Computed values

the reaction Al(dmap)(CH3)* → Al(dmap)* + CH3* on Al/Ni-terminated NiAl(110) precovered with 3.2 Al(CH3) per nm², 0.94 nm² cell, dmap: 1-dimethylamino-2-propoxide
functional: harmonic transition-state theory on rev-vdW-DF2
remark: this method missed its lab check on clean surfaces' barriers
log10 k_fwd (s⁻¹) at 200 °C: 1.7
log10 k_fwd (s⁻¹) at 300 °C: 3.8
log10 k_fwd (s⁻¹) at 400 °C: 5.2
lg(k_rev/s⁻¹) at 300 °C, site-normalised, unit coverages: 8.7

monoclinic ZrO2 (P21/c, monoclinic), silicon substitutional on zirconium adjacent to a nitrogen substitutional on oxygen, ground-state configuration in each charge state
functional: DD-r2SCAN
remark: not checked against measurements
(3+/2+) thermodynamic transition level above the valence band edge: 2.42 eV
pressure coefficient of the (+3/+2) charge transition level with respect to the valence band edge: 33 meV/GPa
linear pressure coefficient of E_CBM − ε(+3/+2): -31 meV/GPa

carbon substituting for oxygen together with added hydrogen near the amorphous HfO2/amorphous InGaZnO4 interface, 3.7 Å deep in a-InGaZnO4, measured from interface 2
functional: HISS
remark: one site in one model; includes a wider rearrangement of the stack; an unsure charge correction; the passivant doesn't stay bonded at the defect; its depth differs with its charge; not checked against measurements
defect passivation energy, H2 molecule reference, mid-gap Fermi level of amorphous InGaZnO4 (negative = energy released): -1.53 eV

SiC (P63mc, hexagonal), substitutional Mo on the Si site at the C core of the basal 90° Shockley partial dislocation, 4H polytype, Burgers vector 1/3⟨1-100⟩, line along ⟨11-20⟩, glide plane (0001), core structure: glide set, with the double-period reconstruction, one defect per 12.3 Å of line
functional: HSE06 on r2SCAN geometries
remark: not checked against measurements
most stable charge state at the dislocation core with the Fermi level at mid-gap: 0.00 e
most stable charge state in the bulk with the Fermi level at mid-gap: 0.00 e
core-site defect level (+1/0) above bulk Ev: 0.99 eV
core-site defect level (0/-1) above bulk Ev: 1.89 eV
charge transition level ε(+2/+1) in the bulk, relative to the VBM: 0.54 eV
charge transition level ε(+1/0) in the bulk, relative to the VBM: 1.19 eV

Ge(100)-(2×1) with 0.5 ML OH and 0.5 ML H (one of each on every dimer, OH all on one side of the row), those unreacted O-H bonds that were held in place (1 per cell) around the step O-H* + Hf(NEtMe)4 → O-Hf(NEtMe)3* + HNEtMe, cell area 1.3 nm²
functional: finite-field PBEsol
remark: not checked against measurements; each bond is taken as a local mode
integrated molar absorption coefficient summed over their IR stretching bands (before the step, field normal to the surface): 14 km/mol

gaseous CF3CHFCHF2, name: 1,1,1,2,3,3-hexafluoropropane
functional: G0W0@ωB97X-D3(BJ)//ωB97X-D3(BJ)
remark: not checked against measurements
EB of occupied level 16 (numbered from the HOMO, degenerate levels grouped): 38.5 eV
EB of occupied level 17 (numbered from the HOMO, degenerate levels grouped): 39.1 eV
EB of occupied level 18 (numbered from the HOMO, degenerate levels grouped): 39.9 eV

InGaZnO4 (P2/m), Ga on Zn's site next to a vacancy of In, with its cations ordered, on the In site with 6 O neighbours at a mean 2.19 Å, net spin 1 μB at charge -1 and 0 μB at charge -2
functional: HSE06
remark: such energies were too low in their lab check
Eem for electron capture at q = -1 (vertical, if radiative): 0.52 eV
optical ionization energy (vertical) for hole detrapping from charge -1: 2.50 eV

hydroxylated hexagonal La2O3(0001) surface at a coverage of 10.0 OH nm⁻², O atom (bonded to Mo) of intact adsorbed MoO2Cl2, coverage = 0.83/nm2
functional: HSE06 ΔSCF on r2SCAN+rVV10 geometries
remark: its lab check passed, but had no case like this; one of several forms of this termination; the surface is metastable, as it has a lower form; partly dissociated, with a bond stretched by over 18%; the substrate's O line converged slowly; a bond of the surface opens; a little less sure, as it converged slowly
ΔBE(O 1s) vs. the substrate peak: 2.36 eV

cadmium telluride CdTe (F-43m, cubic), compressive loading in the [110] direction, uniaxial stress state
functional: r2SCAN
remark: past the first instability in r2SCAN
compressive Cauchy stress at a compressive strain of 24%: 13.6 GPa

(0001) face of beta-Si3N4 bearing 6.0 chlorine atoms and 6.0 NH groups per square nanometer, etch step (*N)2(*NH)SiCl + HCl(g) → (*N)(*NH)SiCl2 + *NH (HCl breaking the Si-N back bond (to *N)), 1.50 nm² surface cell
functional: RPBE//r2SCAN+rVV10
remark: r2SCAN+rVV10 missed its lab check on barriers; a higher saddle may lie on the way; the product is barely a minimum; the saddle covers only a later part of the step; the saddle covers only part of the step; the saddle may be that of another motion
backward activation energy Ea,b: 0.01 eV

zincblende ZnS(110) surface with one H2S adsorbed per surface Zn atom and 1/3 of the molecules dissociated to SH + H, band of the free S-H stretch of hydrogen-bonded SH2 bonded to Zn (mixed with the S-H stretch of SH bonded to Zn; one mode per cell), cell area 1.2 nm²
functional: rev-vdW-DF2
d_avg of the bonds involved in the stretching mode: 1.360 Å

amorphous In-Ga-Zn-O (In:Ga:Zn = 1:1:2), In atom (bonded to 5 O; to 6 O without the defect; 2.02 Å from the defect) at an O vacancy with one H 2.4 Å away (charge -1; as H on metal; the missing O was bonded to 1 In, 1 Ga and 2 Zn; the metals nearest to the vacant site are Zn at 1.5 Å, Zn at 1.6 Å, In at 2.0 Å, Ga at 3.0 Å and Ga at 3.6 Å)
functional: r2SCAN
remark: not checked against measurements; a learned potential made the glass; it may ionize in a larger cell; metals trap two of the electrons, and in HSE06 such forms are almost never as stable as charge +1; includes a lasting rearrangement of the glass; without the cell's charged background, about 0.2 eV higher per unit of positive charge; with the core hole its sign may differ
initial-state In 1s core-level binding energy shift relative to the In average in the defect-free film: 0.19 eV
initial-state In 1s core-level binding energy shift relative to the same atom in the defect-free structure: 0.43 eV

amorphous In-Ga-Zn-O (In:Ga:Zn = 1:3:6), Zn atom (bonded to 3 O and 1 H; to 4 O without the defect; 1.76 Å from the defect) at an O vacancy holding two H (charge 0; as two H on metals; the missing O was bonded to 1 Ga and 3 Zn; nearest metals Ga at 1.6 Å, Zn at 2.1 Å, Zn at 2.2 Å, Zn at 2.7 Å and Zn at 3.4 Å)
functional: HSE06 on r2SCAN geometries
remark: such values missed their lab check; a learned potential made the glass
⁶⁷Zn quadrupolar coupling constant C_Q: -25.5 MHz

single O adatom on the Ag(110) surface
functional: RPBE
remark: not checked against measurements
ΔE_ads from the free atom (negative = exothermic): -3.096 eV

thermal ALD of PtSi on Si-terminated PtSi(011) (axes b < a < c) from Pt(CH3)3Cp, then SiH3Cl, doses: 10 Pa for 2 s then 100 Pa for 10 s, with 5 s purges
functional: a mean-field microkinetic model on optB88-vdW//rev-vdW-DF2 (worse than guessing on published processes)
remark: this model missed its lab check; the model has no sink for the precursor's carbon, so any that stays limits growth; saturation is unsure, as dense layers rebuild the surface; no growth of PtSi, with solid SiC favoured; that may be false, as this functional puts deposition too far uphill
net Pt atom uptake per ALD cycle at 300 °C: 0.0081 atoms/nm²
net Si atom uptake per ALD cycle at 300 °C: 0.0081 atoms/nm²
net Pt atom uptake per ALD cycle at 400 °C: 0.0071 atoms/nm²
net Si atom uptake per ALD cycle at 400 °C: 0.0071 atoms/nm²

zirconium nitride ZrN (Fm-3m, cubic), tensile loading in the [221] direction, uniaxial stress state
functional: r2SCAN
σ_true (tension, ε = 30%): 49.5 GPa
σ_true (tension, ε = 32.5%): 49.3 GPa
σ_true (tension, ε = 35%): 48.9 GPa
σ_true (tension, ε = 37.5%): 48.2 GPa